DFT results

compound	space group	system	method	result
CaFeHfSb2(PO4)6	R3, No. 146	-	r²SCAN+U	density 3.94 g/cm³; energy above competing phases 19 meV/atom
Mg4Sb2O9	P-3c1, No. 165	carriers: electrons	HSE06	electron mass in HSE06, in the lightest direction 0.36 mₑ; electron mass in HSE06, in the heaviest direction 0.40 mₑ; assured density-of-states mass of the electrons in HSE06 0.36 mₑ; complexity factor of the electrons in HSE06 1; assured complexity factor of the electrons in HSE06 1; least vertical distance from the electrons' band to the next, near its edge, in HSE06 0.64 eV
Ba2Al9	Cmcm, No. 63	-	revTPSS	formation energy -0.2 eV/atom
EuSiN2	P21/c	-	r²SCAN	largest atomic moment 6.74 μB; magnetisation 1.51 T; lead of parallel spins over the best other order 9 meV per magnetic atom
YPu2	P6/mmm, No. 191	-	r²SCAN	density 10.90 g/cm³; cohesive energy 3.54 eV/atom; states at Fermi level 1.284 per eV per atom
Y7GeVW7O32	P1	-	r²SCAN+U	formation energy -2.8 eV/atom
NaGaTe2	I-42d, No. 122	-	r²SCAN	volume 34 Å³/atom
AgMg2AlS4	I-4, No. 82	(110)-oriented surface	r²SCAN	surface energy 0.7 J/m2